First-principles data

When triclinic Ag1 O6 W1 Zn2 (P1) is calculated with r2SCAN shifted to the HSE06 gap, the refractive index at long wavelengths is 2.37, the electronic permittivity is 5.62, the refractive index at 589 nm is 3.14, the birefringence at long wavelengths is 0.458, the birefringence at 589 nm is 1.763 and the onset of direct absorption at 1 per μm is 2.07 eV. When CdZnSe2 (P-4m2) is calculated with r2SCAN+rVV10 shifted to the HSE06 gap, the refractive index at long wavelengths is 2.49, the electronic permittivity is 6.18, the refractive index at 589 nm is 2.76, the birefringence at long wavelengths is 0.013, the birefringence at 589 nm is 0.053 and the onset of direct absorption at 1 per μm is 1.89 eV. When rhombohedral ordered Sr0.75Ca0.25I2 (R-3m) is calculated with r2SCAN+rVV10 shifted to the HSE06 gap, the refractive index at long wavelengths is 1.88, the electronic permittivity is 3.54, the refractive index at 589 nm is 1.93, the birefringence at long wavelengths is 0.017, the birefringence at 589 nm is 0.018 and the Abbe number is 25. We ran r2SCAN shifted to the HSE06 gap on trigonal Ag1 Cr1 O4 Rb1 (P31c) and found that its refractive index at long wavelengths is 1.97, its electronic permittivity is 3.90, its refractive index at 589 nm is 2.08, its birefringence at long wavelengths is 0.039, its birefringence at 589 nm is 0.069 and its Abbe number is 12. We ran r2SCAN+rVV10 shifted to the HSE06 gap on K5AgI4 (I4/mmm) and found that its refractive index at long wavelengths is 1.88, its electronic permittivity is 3.54, its refractive index at 589 nm is 2.11, its birefringence at long wavelengths is 0.043, its birefringence at 589 nm is 0.212 and its onset of direct absorption at 1 per μm is 2.39 eV. When CoTaNbO6 (P42nm) is calculated with r2SCAN+U shifted to the HSE06 gap, the refractive index at long wavelengths is 2.30, the electronic permittivity is 5.27, the refractive index at 589 nm is 2.39, the birefringence at long wavelengths is 0.070, the birefringence at 589 nm is 0.065 and the Abbe number is 17. When orthorhombic Ag5 Br2 P1 Se4 (Amm2) is calculated with r2SCAN+rVV10 shifted to the HSE06 gap, the refractive index at long wavelengths is 2.61, the electronic permittivity is 6.80, the refractive index at 589 nm is 2.94, the birefringence at long wavelengths is 0.045, the birefringence at 589 nm is 0.205 and the onset of direct absorption at 1 per μm is 2.16 eV. When SrAgSeF (P4/nmm) is calculated with r2SCAN shifted to the HSE06 gap, the refractive index at long wavelengths is 2.30, the electronic permittivity is 5.28, the refractive index at 589 nm is 2.55, the birefringence at long wavelengths is 0.012, the birefringence at 589 nm is 0.176 and the onset of direct absorption at 1 per μm is 2.09 eV. When monoclinic Rb2 Sb2 Se6 Ti1 (C2/m) is calculated with r2SCAN+rVV10 shifted to the HSE06 gap, the refractive index at long wavelengths is 3.64, the electronic permittivity is 13.2, the refractive index at 589 nm is 1.97, the birefringence at long wavelengths is 1.480, the birefringence at 589 nm is 1.286 and the onset of direct absorption at 1 per μm is 1.07 eV. When Na2MgSi (P63/mmc) is calculated with r2SCAN shifted to the HSE06 gap, the refractive index at long wavelengths is 3.75, the electronic permittivity is 14.0, the refractive index at 589 nm is 3.92, the birefringence at long wavelengths is 0.518, the birefringence at 589 nm is 0.291 and the onset of direct absorption at 1 per μm is 0.74 eV. When rhombohedral I1 O6 Rb2 Sc1 (R-3m) is calculated with r2SCAN shifted to the HSE06 gap, the refractive index at long wavelengths is 1.84, the electronic permittivity is 3.37, the refractive index at 589 nm is 1.87, the birefringence at long wavelengths is 0.053, the birefringence at 589 nm is 0.059 and the Abbe number is 37. We ran r2SCAN shifted to the HSE06 gap on Na2S4O6·2H2O (C2) and found that its refractive index at long wavelengths is 1.68, its electronic permittivity is 2.81, its refractive index at 589 nm is 1.70, its birefringence at long wavelengths is 0.150, its birefringence at 589 nm is 0.168 and its Abbe number is 34. We ran r2SCAN+rVV10 shifted to the HSE06 gap on C10H8FNO4 (P-1) and found that its refractive index at long wavelengths is 1.96, its electronic permittivity is 3.84, its refractive index at 589 nm is 2.32, its birefringence at long wavelengths is 0.921, its birefringence at 589 nm is 1.670 and its onset of direct absorption at 1 per μm is 2.48 eV. When triclinic Ba3 O8 Ti2 Y1 (P-1) is calculated with r2SCAN+U shifted to the HSE06 gap, the refractive index at long wavelengths is 2.24, the electronic permittivity is 5.01, the refractive index at 589 nm is 2.00, the birefringence at long wavelengths is 0.237, the birefringence at 589 nm is 0.564 and the onset of direct absorption at 1 per μm is 1.08 eV. When tetragonal potassium tetraiodopalladate (K2PdI4) (I4/mmm) is calculated with r2SCAN+rVV10 shifted to the HSE06 gap, the refractive index at long wavelengths is 2.00, the electronic permittivity is 4.01, the refractive index at 589 nm is 2.16, the birefringence at long wavelengths is 0.373, the birefringence at 589 nm is 0.542 and the onset of direct absorption at 1 per μm is 2.72 eV. When monoclinic F2 Mn3 Np1 O6 (C2/m) is calculated with r2SCAN+U shifted to the HSE06 gap, the refractive index at long wavelengths is 2.27, the electronic permittivity is 5.14, the refractive index at 589 nm is 2.53, the birefringence at long wavelengths is 0.355, the birefringence at 589 nm is 0.532 and the onset of direct absorption at 1 per μm is 1.96 eV. When hexagonal ordered Cs0.5Rb0.5K2Bi (P-6m2) is calculated with r2SCAN+rVV10 shifted to the HSE06 gap, the refractive index at long wavelengths is 2.91, the electronic permittivity is 8.49, the refractive index at 589 nm is 2.60, the birefringence at long wavelengths is 0.344, the birefringence at 589 nm is 0.567 and the onset of direct absorption at 1 per μm is 0.47 eV. We ran r2SCAN+rVV10 shifted to the HSE06 gap on triclinic O13 Re2 Sb4 (P-1) and found that its refractive index at long wavelengths is 2.13, its electronic permittivity is 4.53, its refractive index at 589 nm is 2.20, its birefringence at long wavelengths is 0.049, its birefringence at 589 nm is 0.055 and its Abbe number is 20. We ran r2SCAN shifted to the HSE06 gap on rhombohedral bismuth scandate (BiScO3) (R-3) and found that its refractive index at long wavelengths is 2.32, its electronic permittivity is 5.37, its refractive index at 589 nm is 2.41, its birefringence at long wavelengths is 0.012, its birefringence at 589 nm is 0.003 and its Abbe number is 20. When orthorhombic diboron tetrachloride (B2Cl4) (Pbca) is calculated with r2SCAN+rVV10 shifted to the HSE06 gap, the refractive index at long wavelengths is 1.75, the electronic permittivity is 3.05, the refractive index at 589 nm is 1.78, the birefringence at long wavelengths is 0.146, the birefringence at 589 nm is 0.153 and the Abbe number is 28. We ran r2SCAN+rVV10 shifted to the HSE06 gap on monoclinic C4H7KO6 (Cc) and found that its refractive index at long wavelengths is 1.55, its electronic permittivity is 2.39, its refractive index at 589 nm is 1.56, its birefringence at long wavelengths is 0.036, its birefringence at 589 nm is 0.038 and its Abbe number is 65. When Bi2MnS4 (C2/m) is calculated with r2SCAN shifted to the HSE06 gap, the refractive index at long wavelengths is 3.10, the electronic permittivity is 9.62, the refractive index at 589 nm is 3.58, the birefringence at long wavelengths is 0.220, the birefringence at 589 nm is 0.259 and the onset of direct absorption at 1 per μm is 2.32 eV. When orthorhombic Fe1 Ni2 O12 P3 Sr1 (Imma) is calculated with r2SCAN+U shifted to the HSE06 gap, the refractive index at long wavelengths is 1.76, the electronic permittivity is 3.11, the refractive index at 589 nm is 1.80, the birefringence at long wavelengths is 0.013, the birefringence at 589 nm is 0.027 and the Abbe number is 26. When orthorhombic Cu1 Er2 K1 S4 (Cmcm) is calculated with r2SCAN shifted to the HSE06 gap, the refractive index at long wavelengths is 2.36, the electronic permittivity is 5.56, the refractive index at 589 nm is 2.50, the birefringence at long wavelengths is 0.120, the birefringence at 589 nm is 0.148 and the onset of direct absorption at 1 per μm is 2.36 eV.